At the HSE06 level, the (110) surface of RhPdNiAl (F-43m) (4.2 Å film) (remark: doubtful: it includes the strain energy of another functional's geometry) shows a surface energy of 1.51 J/m².
At the r2SCAN level, La2Pd6Zn (10-11) (P-3m1, trigonal) (t_film = 7.6 Å) shows a surface energy of 1.30 J/m².
According to rev-vdW-DF2, the (11-20) surface of K2PbSnAs2 (P3m1) (4.2 Å film) (remark: doubtful: it includes the strain energy of another functional's geometry) has a surface energy of 0.40 J/m².
According to HSE06, Ca2NiCuSn4 (010) (Amm2, orthorhombic) (t_film = 8.7 Å) (remark: doubtful: it includes the strain energy of another functional's geometry) has a surface energy of 0.73 J/m².
At the HSE06 level, VMo4 (001) (C2/m, monoclinic) (t_film = 5.3 Å) (remark: doubtful: it includes the strain energy of another functional's geometry) shows a surface energy of 3.43 J/m².
According to r2SCAN, BaSrSbI (11-20) (R3m, rhombohedral) (t_film = 9.8 Å) has a surface energy of 0.53 J/m².
According to r2SCAN, KO3Br (11-20) (R3m, rhombohedral) (t_film = 5.9 Å) has a surface energy of 0.19 J/m².
At the r2SCAN+D3(BJ) level, the (10-10) surface of Ti6NO (P-31c) (8.9 Å film) (remark: doubtful: it includes the strain energy of another functional's geometry) shows a surface energy of 2.57 J/m².
According to PBEsol, Zr3Cr2N5 (100) (C2/m, monoclinic) (t_film = 4.4 Å) has a surface energy of 2.12 J/m².
According to HSEsol, PdNi4Cu4 (001) (I4/mmm, tetragonal) (t_film = 7.1 Å) (remark: doubtful: it includes the strain energy of another functional's geometry) has a surface energy of 1.38 J/m².
According to SOGGA, Ir2PdNi (11-20) (R-3m, rhombohedral) (t_film = 6.7 Å) (remark: doubtful: it includes the strain energy of another functional's geometry) has a surface energy of 2.96 J/m².
According to optB88-vdW, MgGa2 (0001) (P63/mmc, hexagonal) (t_film = 10.2 Å) (remark: doubtful: it includes the strain energy of another functional's geometry) has a surface energy of 1.08 J/m².
At the r2SCAN level, the (001) surface of BaAuGe2 (Cmcm) (8.9 Å film) shows a surface energy of 0.71 J/m².
At the HSE06 level, SrAg2GaSi (100) (I4mm, tetragonal) (t_film = 6.7 Å) (remark: doubtful: it includes the strain energy of another functional's geometry) shows a surface energy of 0.94 J/m².
According to GAM, NiSe (0001) (P63/m, hexagonal) (t_film = 5.6 Å) (remark: doubtful: it includes the strain energy of another functional's geometry) has a surface energy of 0.32 J/m².
At the HSE12s level, Ru2ZnO6 (101) (P42/mnm, tetragonal) (t_film = 8.1 Å) (remark: doubtful: it includes the strain energy of another functional's geometry) shows a surface energy of 0.45 J/m².
At the HSE06 level, MgPtCuIn (110) (F-43m, cubic) (t_film = 4.5 Å) (remark: doubtful: it includes the strain energy of another functional's geometry) shows a surface energy of 0.99 J/m².
According to PBEsol+D3, Cs3Bi2Cl9 (0001) (P321, trigonal) (t_film = 9.4 Å) (remark: doubtful: it includes the strain energy of another functional's geometry) has a surface energy of 0.15 J/m².
According to HSE06, the (110) surface of Hf4VN4 (I4/m) (14.6 Å film) (remark: doubtful: it includes the strain energy of another functional's geometry) has a surface energy of 2.85 J/m².
At the PET-OMat-S (machine-learned potential) level, MnSbTe (001) (P21/c, monoclinic) (t_film = 5.9 Å) shows a surface energy of 0.33 J/m².
At the PET-OMAD-S (machine-learned potential) level, Nb3Au2 (110) (I4/mmm, tetragonal) (t_film = 4.8 Å) shows a surface energy of 1.74 J/m².
At the r2SCAN level, CsRbLa2O4 (11-20) (P-6m2, hexagonal) (t_film = 7.4 Å) shows a surface energy of 0.67 J/m².
At the r2SCAN+rVV10 level, the (100) surface of V4FeGe3 (I4/mcm) (9.4 Å film) (remark: doubtful) shows a surface energy of 2.60 J/m².
At the HSEsol level, TiAg4 (100) (I4/m, tetragonal) (t_film = 6.4 Å) (remark: doubtful: it includes the strain energy of another functional's geometry) shows a surface energy of 1.78 J/m².
According to HSE06, the (11-20) surface of PdPt2NiGe2 (P3m1) (8.0 Å film) (remark: doubtful: it includes the strain energy of another functional's geometry) has a surface energy of 1.56 J/m².
At the PBEsol level, SrLaAsS (11-20) (R3m, rhombohedral) (t_film = 6.5 Å) shows a surface energy of 1.06 J/m².
At the PBEsol level, the (010) surface of ScMo5 (Cmmm) (9.6 Å film) shows a surface energy of 4.23 J/m².
At the optB86b-vdW level, HfZrBi (110) (I4mm, tetragonal) (t_film = 13.2 Å) (remark: doubtful: it includes the strain energy of another functional's geometry) shows a surface energy of 1.41 J/m².
According to r2SCAN+rVV10, the (110) surface of La4PdAg3 (P4/mmm) (13.2 Å film) has a surface energy of 0.96 J/m².
According to BLYP, MgLa2Y (110) (P4mm, tetragonal) (t_film = 10.4 Å) (remark: doubtful: it includes the strain energy of another functional's geometry) has a surface energy of 0.71 J/m².
At the vdW-DF2 level, Pt4Pd4Zn (100) (I4/mmm, tetragonal) (t_film = 8.2 Å) (remark: doubtful: it includes the strain energy of another functional's geometry) shows a surface energy of 1.27 J/m².
According to HSE12s, CoNiInSb (100) (P21, monoclinic) (t_film = 9.7 Å) (remark: doubtful: it includes the strain energy of another functional's geometry) has a surface energy of 0.67 J/m².